Calculated properties

Compound & Case & Method & Remark & Mean Z*aa(Ti) [e] & ⟨Z*bb⟩ of Ti [e] & Mean Z*cc(Ti) [e] & Mean Z*aa(O) [e] & ⟨Z*bb⟩ of O [e] & Mean Z*cc(O) [e] \\
\hline
TiO2 in its anatase form & pseudomorphic (001) layer, biaxial strain ε∥ = +0.5%, I41/amd, indexed on the ideal anatase cell with b ≥ a & PBEsol on r2SCAN+rVV10 geometries & not checked against measurements & 6.55 & 6.55 & 5.77 & -3.27 & -3.27 & -2.89 \\